DFT results

DFT (PBEsol) gives a Ru$_2$Si(001) slab (space group No. 62) (d$_{slab}$ = 3.7 Å) a work function of 4.56 eV.